Computed values

With DFT-PBEsol, we obtain for a sheet of VSnS4 (+1% uniaxial strain in its plane, at right angles to a shortest lattice vector) a density of states within about 0.2 eV of the Fermi level of 0.437 states/eV per atom, a spin polarisation near the Fermi level of 49.64 %, a largest spin moment on one atom of 0.692 μB, an energy relative to the unstrained cell of 0.800 meV/atom and a uniaxial stress, positive in tension of 0.708 N/m.